DFT results

trigonal Ti2C(10-11) surface (#166), Ti-terminated, with C beneath
functional: r²SCAN
isotropic part of the surface stress tensor (positive for tension): 1.5 N/m

MgPd4Au3(101) surface (#139), terminated by half a layer of Au, with Pd, Au, Pd and Mg beneath
functional: r²SCAN
isotropic part of the surface stress tensor (positive for tension): 1.4 N/m

LaPtAl(100) surface (#62), La-terminated, with Al beneath
functional: r²SCAN
isotropic part of the surface stress tensor (positive for tension): 1.8 N/m

BaCuSi (P213), (210) surface, ending in Cu over Cu and Si
functional: r²SCAN
isotropic part of the surface stress tensor (positive for tension): 0.5 N/m